First-principles data

1. GaN(0001) with 0.75 ML Cl (relative to top-layer Ga), ligand transfer Cl* + Zn(C2H5)2 → C2H5* + ZnCl(C2H5), which hands C2H5 to a top Ga atom (originally bonded to 3 N and 2 Cl), simulation cell with a 1.05 nm² cross-section parallel to the surface: HSE06-D3(BJ)//r2SCAN+rVV10 (remark: r2SCAN+rVV10 missed its lab check on barriers; the polar slab has an unscreened field) activation barrier (from the start of the path) 0.85 eV, transition-state energy (relative to the separated reactants) 0.31 eV, reverse barrier (from the adsorbed products) 1.21 eV, overall barrier (largest rise from any state to a later one, desorption included) 0.85 eV
2. Ge(110), with one H on each top Ge atom, etch step (*Ge)(*GeH)2Ge(OCH3) + H2O(g) → (*Ge)(*GeH)Ge(OCH3)(OH) + *GeH2 (H2O breaking the Ge-Ge chain bond), 1.36 nm² cell: HSE06-D3(BJ)//r2SCAN+rVV10 with a ωB97M-V cluster correction (remark: r2SCAN+rVV10 missed its lab check on barriers) activation barrier (from the adsorbed state) 2.20 eV, transition-state energy (relative to the separated reactants) 1.96 eV, reverse barrier 1.06 eV, overall barrier (largest rise from any state to a later one) 2.20 eV
3. otherwise clean Si0.5Ge0.5(001)-2×1, strained to the lattice of Si (−2.0%), reaction Si2H5* → SiH2* + SiH3* (decomposition of an adsorbed fragment; the group's SiH3 moves to a surface Si atom that is two bonds from its site, and its Si atom bonds to a surface Ge atom that is two bonds from its site) at the two atoms of one dimer (Si-Si2H5 and Si-H), 2.36 nm² cell: rev-vdW-DF2//r2SCAN+rVV10 (remark: r2SCAN+rVV10 missed its lab check on barriers; a lower path may exist; one random arrangement of the alloy; the reference surface isn't in its lowest form) activation barrier (from the start of the path) 1.77 eV
4. α-cristobalite SiO2(101) at a hydroxyl coverage of 4.9 nm⁻² (one OH per silanol Si), reaction In-O-H* + SiMe3(NMe2) → In-O-SiMe3* + HNMe2 (next cycle's ligand exchange; following O-H* + InMe3 → O-InMe2* + CH4 and then O-InMe2* + H2O → O-InMe(OH)* + CH4 and then O-InMe(OH)* + H2O → O-In(OH)2* + CH4; the grafted In is bonded to one O and one OH of the surface), calculated in a cell of 1.63 square nanometers: HSE06-D3(BJ)//r2SCAN+rVV10 (remark: r2SCAN+rVV10 missed its lab check on barriers; a higher saddle may lie on the way; a lower path may exist; the saddle covers only a later part of the step; the starting surface has a lower form) activation barrier (from the adsorbed state) 0.73 eV, transition-state energy (relative to the separated reactants) -0.18 eV, overall barrier (largest rise from any state to a later one, desorption included) 0.90 eV
5. β-Si3N4(0001) with 6.0 NH2 and 6.0 NH per nm², etch step (*N)2(*NH)Si(OH) + H2O(g) + H2O(g) → (*N)(*NH)Si(OH)2 + *NH + H2O(g) (H2O breaking the Si-N back bond (to *N), with a second H2O as the proton's relay), 1.50 nm² cell: RPBE//r2SCAN+rVV10 (remark: r2SCAN+rVV10 missed its lab check on barriers; a lower path may exist) activation barrier (from the adsorbed state) 2.42 eV, transition-state energy (relative to the separated reactants) 1.98 eV, reverse barrier (from the adsorbed products) 0.25 eV, overall barrier (largest rise from any state to a later one, desorption included) 2.42 eV
6. otherwise adsorbate-free InP(110) surface, reaction CH3* → CH2* + H* (decomposition of an adsorbed fragment; the group's H moves to a surface P atom that is three or more bonds from its site, and its C atom bonds to a surface In atom that is two bonds from its site) at two bonded surface atoms (In-CH3 and P-H), cell cross-section 1.47 nm² parallel to the surface: RPBE//r2SCAN+rVV10 (remark: r2SCAN+rVV10 missed its lab check on barriers) activation barrier 2.88 eV, reverse barrier 0.92 eV
7. clean GaAs(110), reaction As(CH3)3(g) → As(CH3)2* + CH3* (dissociative adsorption; As(CH3)2 goes to the As atom and CH3 to the Ga atom) at two bonded surface atoms (bare Ga and bare As), 1.35 nm² cell: rev-vdW-DF2//r2SCAN+rVV10 (remark: r2SCAN+rVV10 missed its lab check on barriers; a higher saddle may lie on the way; a lower path may exist) activation barrier (from the adsorbed state) 2.34 eV, transition-state energy (relative to the separated reactants) 1.40 eV, reverse barrier 2.26 eV
8. bare (110) surface of rutile SnO2, etch step *SnCl2 + HCl(g) → *SnCl2-Cl + H (on 1 O) (HCl splitting its H-Cl bond; once the site has reacted with 2 HCl), computational cell spanning 1.29 nm² in the surface plane: r2SCAN+rVV10 (remark: not checked against measurements; a lower path may exist; a surface atom is also pulled from its site; no saddle was found; sensitive to the slab's thickness; the barrier from the intact adsorbed state is unknown) activation barrier (from the start of the path) 0.00 eV
9. clean (10-10)-oriented InN surface, reaction GaCl3(g) → GaCl2* + Cl* (dissociative adsorption; GaCl2 goes to the In atom and Cl to the N atom) at two top atoms that face each other across a trough (bare In and bare N), cell cross-section 1.61 nm² parallel to the surface: HSE06-D3(BJ)//r2SCAN+rVV10 (remark: r2SCAN+rVV10 missed its lab check on barriers; a carrier lies partly on the slab's underside; its electronic state is in doubt) activation barrier (from the adsorbed state) 2.75 eV, transition-state energy (relative to the separated reactants) -1.06 eV, reverse barrier 0.18 eV
10. hydroxyl-terminated β-Ga2O3(010), 5.8 terminal OH and 5.8 bridging OH per nm², reaction O-GaMe2* + H2O2 → O-GaMe(OMe)* + H2O (oxidant's insertion; following O-H* + GaMe3 → O-GaMe2* + CH4; the grafted Ga is bonded to one O and one OH of the surface), cell cross-section 1.37 nm² parallel to the surface: HSE06-D3(BJ)//r2SCAN+rVV10 (remark: not checked against measurements) activation barrier (from the adsorbed state) 1.46 eV, transition-state energy (relative to the separated reactants) 0.58 eV, reverse barrier (from the adsorbed products) 5.27 eV
11. bare (110) surface of rutile GeO2, etch step CF3I(g) → CF3 (on 1 O) + I (on 1 Ge) (CF3I breaking its C-I bond), computational cell spanning 1.07 nm² in the surface plane: r2SCAN+rVV10 (remark: not checked against measurements; sensitive to the slab's thickness) activation barrier (from the adsorbed state) 1.70 eV, transition-state energy (relative to the separated reactants) 0.93 eV, reverse barrier 2.83 eV, overall barrier (largest rise from any state to a later one) 1.70 eV
12. hydrogen-covered AlN(000-1), reaction GaCl(g) + H* → GaHCl* (insertion in a surface bond) at a surface N atom, three-quarter H coverage of the outermost atoms, 1.00 nm² cell: RPBE//r2SCAN+rVV10 (remark: not checked against measurements) activation barrier (from the adsorbed state) 1.71 eV, transition-state energy (relative to the separated reactants) 1.10 eV, reverse barrier 1.07 eV
13. bare Co(0001), reaction AlMe3 → AlMe2* + Me* (dissociative adsorption), 0.84 nm² cell: rev-vdW-DF2//r2SCAN+rVV10 (remark: r2SCAN+rVV10 missed its lab check on barriers; a barrierless path may exist; other bonds change too) activation barrier (from the start of the path) 0.10 eV, transition-state energy (relative to the separated reactants) -1.25 eV, reverse barrier 0.86 eV
14. clean InAs(110), reaction N2H4 → NHNH2* + H* (dissociative adsorption), cell cross-section 1.57 nm² parallel to the surface: HSE06-D3(BJ)//r2SCAN+rVV10 (remark: r2SCAN+rVV10 missed its lab check on barriers) activation barrier (from the adsorbed state) 2.11 eV, transition-state energy (relative to the separated reactants) 0.86 eV, reverse barrier 0.20 eV
15. vitreous Al2SiO5, reaction Al-O + HCl → Al-Cl + H-O of one molecule with one Al-O bond, for the bond that gave the lowest TS in the search: r2SCAN+rVV10 (remark: barely checked against measurements; a learned potential made the glass; probably about 0.2 eV too low, to judge by coupled cluster on molecules; the search is unsure in glasses with a metal; the molecule may have easier ways to react) activation barrier (from the molecule's lowest state beside the bond) 0.35 eV
16. rutile TiO2(110), clean surface, reaction N2H4 → NHNH2* + H* (dissociative adsorption), cell cross-section 1.15 nm² parallel to the surface: ωB97M-V//r2SCAN+rVV10 (remark: r2SCAN+rVV10 missed its lab check on barriers; sensitive to the slab's thickness) activation barrier (from the adsorbed state) 0.72 eV, transition-state energy (relative to the separated reactants) -1.24 eV, reverse barrier 0.27 eV
17. (0001) surface of α-Al2O3, hydroxylated with 15.3 bridging OH per nm², reaction O-H* + Al2Me6 → O-Al2Me5* + CH4 (first ligand exchange), calculated in a cell of 1.37 square nanometers: rev-vdW-DF2//r2SCAN+rVV10 (remark: r2SCAN+rVV10 missed its lab check on barriers; a lower path may exist) activation barrier (from the adsorbed state) 0.80 eV, transition-state energy (relative to the separated reactants) -0.20 eV, reverse barrier (from the adsorbed products) 2.16 eV, overall barrier (largest rise from any state to a later one, desorption included) 0.80 eV
18. H-terminated Si(110) (one H per surface Si atom), etch step (*Si)(*SiH)2Si• + C2F6(g) → (*Si)(*SiH)2SiF + CF3(CF2)(g) (the dangling bond taking F from C2F6), computational cell spanning 1.25 nm² in the surface plane: HSE06-D3(BJ)//r2SCAN+rVV10 (remark: this method missed its lab check on barriers; semilocal DFT tends to lower or remove radicals' barriers) activation barrier (from the adsorbed state) 1.36 eV, transition-state energy (relative to the separated reactants) 1.21 eV, reverse barrier (from the adsorbed products) 1.76 eV, overall barrier (largest rise from any state to a later one, desorption included) 1.36 eV
19. (-111) surface of monoclinic HfO2, hydroxylated with 2.3 terminal and 2.3 bridging OH per nm², reaction O-H* + GeBr4 → O-GeBr3* + HBr (first ligand exchange), calculated in a cell of 1.31 square nanometers: HSE06-D3(BJ)//r2SCAN+rVV10 (remark: r2SCAN+rVV10 missed its lab check on barriers; other bonds change too) activation barrier (from an intermediate) 0.82 eV, transition-state energy (relative to the separated reactants) -0.75 eV, reverse barrier (from an intermediate) 1.19 eV, overall barrier (largest rise from any state to a later one, desorption included) 1.38 eV
20. clean GaN(10-10), reaction Ga(CH3)3(g) → Ga(CH3)2* + CH3* (dissociative adsorption; Ga(CH3)2 goes to the N atom and CH3 to the B atom) at two bonded surface atoms (bare B and bare N), 1.32 nm² cell: r2SCAN+rVV10 (remark: this method missed its lab check on barriers) activation barrier (from the adsorbed state) 0.87 eV, transition-state energy (relative to the separated reactants) -0.58 eV, reverse barrier 0.63 eV
21. vitreous GeS2, reaction Ge-S + HCl → Ge-Cl + H-S of one molecule with one Ge-S bond, attack on the Ge of an GeS2 unit at one 2.35 Å bond chosen for a low saddle point, leaving S shared by 2 Ge with a bridging angle of 83°: r2SCAN+rVV10 (remark: barely checked against measurements; a learned potential made the glass; probably about 0.2 eV too low, to judge by coupled cluster on molecules; next to no barrier is left with zero-point energy; the attacked bond doesn't fully break) activation barrier (from the molecule's lowest state beside the bond) 0.05 eV
22. fluorinated wurtzite ZnO(10-10), with 11.9 F per nm², ligand transfer F* + Sn(CH3)4 → CH3* + SnF(CH3)3, which hands CH3 to a top Zn atom (originally bonded to 4 F and 1 O), 1.34 nm² cell: r2SCAN+rVV10 (remark: this method missed its lab check on barriers; the surface is metastable, as it has a lower form) activation barrier (from the adsorbed state) 0.73 eV, transition-state energy (relative to the separated reactants) 0.19 eV, reverse barrier (from the adsorbed products) 0.75 eV
23. otherwise H-passivated C(110) diamond surface, reaction CH3* + H* → CH4(g) (recombinative desorption) at two bonded surface atoms (C-CH3 and C-H), cell cross-section 1.07 nm² parallel to the surface: RPBE//r2SCAN+rVV10 (remark: r2SCAN+rVV10 missed its lab check on barriers; a higher saddle may lie on the way; the saddle covers only part of the step) activation barrier (from the start of the path) 2.62 eV, reverse barrier (from the adsorbed products) 1.38 eV
24. CaF2(111), ligand transfer F* + SiCl2(CH3)2 → Cl* + SiFCl(CH3)2, which hands Cl to a top Ca atom (originally bonded to 7 F), 1.52 nm² cell: rev-vdW-DF2//r2SCAN+rVV10 (remark: r2SCAN+rVV10 missed its lab check on barriers; a lower path may exist) activation barrier (from the adsorbed state) 0.55 eV, transition-state energy (relative to the separated reactants) 0.20 eV, reverse barrier (from an intermediate) 1.19 eV, overall barrier (largest rise from any state to a later one, desorption included) 0.55 eV
25. amorphous form of AlF3, ligand transfer F* + Sn(acac)2 → acac* + SnF(acac), which hands acac to a top Al atom (originally bonded to 5 F), simulation cell with a 1.39 nm² cross-section parallel to the surface: r2SCAN+rVV10 (remark: this method missed its lab check on barriers; a higher saddle may lie on the way; a lower path may exist; one site of one small amorphous model; the barrier may be largely the molecule's release from another site; the saddle may be that of another motion) activation barrier (from the adsorbed state) 2.28 eV, transition-state energy (relative to the separated reactants) -0.08 eV, reverse barrier (from the adsorbed products) 1.28 eV